* AsPSb2Zr4(11-20) in P-3m1, t_film = 9.6 Å: SOGGA (remark: doubtful: it includes the strain energy of another functional's geometry) surface energy per unit area 1.77 J/m^2
* ordered InP0.5Sb0.5, (110)-oriented slab, roughly 9 Å in thickness, outermost P sites occupied by N: HISS electron affinity (EA) 4.02 eV
* WAlO4 in P21/c: r²SCAN lattice parameter a 5.387 Å, b 4.518 Å, lattice parameter c 5.487 Å, ρ_calc 7.524 g cm⁻³, ⟨d_NN⟩ 1.908 Å, β (conventional cell) 114.7 degrees; vs observed: WAlO4 (C2/m): density 7.69 g/cm³ (single crystal)
* CTeY3(110) in Cmcm, t_film = 14.6 Å: GGA-PBEsol surface energy per unit area 1.27 J/m^2
* CuK6O8Si2 in P-1, S_{O} defect (site 3 of 4), x_S = 12.5%: r2SCAN+D3(BJ)-ATM cell spin magnetic moment 1 μ_B, maximum spin magnetic moment on a single atom 0.557 μ_B
* Br6Cs2U in Fm-3m: GGA-PBEsol V/N 37.0 Å³ per atom
* Ga2IrLa5(100) in Pbam, t_film = 19.8 Å: r2SCAN+SOC computed band gap E_g 0.00 eV
* Al4CoNiRu2(100) in I4/mmm, t_film = 10.4 Å: rev-vdW-DF2 work function 5.01 eV
* HfIrSn(110) in F-43m, t_film = 8.9 Å: r2SCAN+SOC (remark: doubtful: it includes the strain energy of another functional's geometry) surface energy per unit area 1.71 J/m^2
* Cd3Hg3S2Te4 in Pm, neutral Cu_{i} defect, 24 atoms per supercell, pure elements as reference: HSE (remark: doubtful: it includes the strain energy of another functional's geometry) E_form 1.05 eV
* AgCo3Pd2Sb6 in R-3: HSE (remark: doubtful: the run may have ended in a false, metastable or unconverged electronic or spin state) DOS near E_F (about ±0.4 eV) 0.401 states/eV per atom, ΔE_mix vs. P-3m1 CoPdSb2 and P-3m1 CoAgSb2 8.595 meV/atom
* Fe3Ir6Ni5 in Amm2: r²SCAN (remark: doubtful) V/N 12.6 Å³ per atom
* AsSc2(101) in P4/nmm, t_film = 13.9 Å: HSE work function 3.06 eV
* Cu3Pt3Ti2 in R32, Zn_{Pt} defect, site fraction 1/12: r2SCAN+SOC (remark: doubtful: it includes the strain energy of another functional's geometry) substitution energy 0.98 eV
* NaCa3Bi2H in Immm: GGA-PBEsol E_f -0.78 eV per atom
* Au3V(0001) in P63/mmc, t_film = 9.2 Å: LDA (remark: not the ground state) work function 5.06 eV
* CaAl2O4 in P21/m, Hg substituting for Al (site 2 of 2), 1 in 16: r²SCAN cell spin magnetic moment 1 μ_B, maximum spin magnetic moment on a single atom 0.259 μ_B
* InNiO3 in R3c, Cd_{Ni} defect, site fraction 1/8: r²SCAN maximum spin magnetic moment on a single atom 1.410 μ_B
* MgLa2YCo in P4/mmm, neutral Co-on-La antisite, 30-atom cell: HISS DOS near E_F (about ±0.4 eV) 0.826 states/eV per atom, spin polarization P close to the Fermi level 1.01 %, cell spin magnetic moment 2.425 μ_B, maximum spin magnetic moment on a single atom 2.247 μ_B
* Bi3AsS3 in P21/m, neutral Bi vacancy (next to 1 As and 6 S), 28-atom cell, from the pure elements: HSE (remark: doubtful: it includes the strain energy of another functional's geometry) E_form 4.46 eV
* GeSiO4 in I-4, Al substituting for Ge, 1 in 5: r²SCAN substitution energy -0.93 eV
* ZnIn2Se2S2 in Cmm2: GGA-PBEsol V/N 25.0 Å³ per atom
* AlGa2NP2 in Cm, neutral Vac_{P} defect (site 3 of 4), 36 atoms per supercell, pure elements as reference: HSE (remark: doubtful: it includes the strain energy of another functional's geometry) E_form 1.36 eV
* SrAl2As2 in P63/mmc, (11-20) surface, 8.0 Å film: GGA-PBEsol surface energy per unit area 0.81 J/m^2